When the reaction HfHCp(NH)* → HfH(Cp)* + NH* on Hf/N-terminated HfN(100) is calculated with rev-vdW-DF2, the Hf-N distance in the transition state (breaking bond) is 3.17 Å, the magnitude of the transition state's imaginary frequency (rigid slab) is 124 cm-1, the net Bader charge on the adsorbate in the transition state is -0.91 e and the zero-point correction to the forward barrier is -0.01 eV.